## LaAu3Al2 [Cmcm]
DFT-r2SCAN results
volume-specific absorption cross-section σ_abs/V of a small sphere in H₂O (400–700 nm): 15 μm²/μm³
volume-specific absorption cross-section σ_abs/V of a small sphere in H₂O (700–1350 nm): 5.5 μm²/μm³

## BaPa2F11 [Ibam]
DFT-r2SCAN results
ΔE_f: -4.1 eV atom⁻¹

## (NH4)2PO3F·H2O [P21/c]
r2SCAN+rVV10 results
ΔE_f: -1.2 eV atom⁻¹

## half-Heusler HfPtGe [F-43m]
DFT-r2SCAN results
rate of change of the band gap with pressure: 11.1 meV/GPa
calculated band gap volume deformation potential: -1.83 eV
calculated hydrostatic deformation potential of the lowest direct gap (dE/d ln V): -9.16 eV
bulk modulus −V(∂P/∂V): 164 GPa

## C6H4N2O6 [P21/c]
r2SCAN+rVV10 results
average electron effective mass: 13.00 m_0

## Pb3P2S8 [P213]
r2SCAN+rVV10 results
energy separation between the two highest valence bands: 0.00 eV

## Ba3MnTi2O8 [P-3m1]
r2SCAN+U results
m*_DOS (electrons): 1.8 m_0
conduction band effective density of states N_c at 300 K: 5.9e+19 cm^-3
gap to the next-higher conduction band in the same spin channel: 0.00 eV
energy offset to the CBM of the other spin channel: 0.09 eV
hole DOS mass m_dh: 31 m_0
effective density of states for holes at T = 300 K: 4.4e+21 cm^-3

## K2MgSnS4 [I-4]
r2SCAN+rVV10 results
effective mass of holes in the a–b plane: 1.8 m_0
c-axis hole effective mass: 0.76 m_0

## Pd2Cu3Zn [C2/m]
DFT-r2SCAN results
⟨ε_2^inter⟩ (800–2500 nm): 38

## Zr8Al [I4/mmm]
DFT-r2SCAN results
CIELAB lightness L*: 80
CIE a*: 2
CIE 1976 b* coordinate: 4
chroma C*: 4

## BaSrCa2Pt [P4/mmm]
DFT-r2SCAN results
avg. Bader charge (Ba): 0.84 e
avg. Bader charge (Sr): -0.15 e
avg. Bader charge (Ca): 1.00 e
avg. Bader charge (Pt): -2.69 e

## Pd6AuIn [C2/m]
DFT-r2SCAN results
partial DOS of Pd 4d states at E_F per eV and Pd atom: 0.66
partial DOS of Au 5d states at E_F per eV and Au atom: 0.15
partial DOS of In 5s states at E_F per eV and In atom: 0.066
partial DOS of In 5p states at E_F per eV and In atom: 0.27